Formula  Symmetry  System  Method  Result
vanadium(III) oxide bromide (VOBr)  -  sheet  GGA-PBEsol  electronic DOS in a window of about ±0.2 eV centered on the Fermi energy 0.791 states/eV per atom; spin polarisation near the Fermi level 99.63 %
CdCo₂SnO₆  R3, No. 146  -  PET-OMat-S (machine-learned potential)  atomic volume 10.9 Å³/atom